Simulation summary

A dilute Ni impurity in MgHf5N6 in C2/m was studied in r2SCAN, where its heat of solution of Ni on N's site equals 2.77 eV, its heat of solution of Ni on N's site at saturation equals 3.19 eV and its change of volume by one atom of Ni on N's site equals 10.9 Å³.
A dilute Ni impurity in Hf6C2N3 in P-31m was studied in r2SCAN, where its heat of solution of Ni on N's site equals 0.99 eV, its heat of solution of Ni on N's site at saturation equals 2.18 eV and its change of volume by one atom of Ni on N's site equals 11.1 Å³.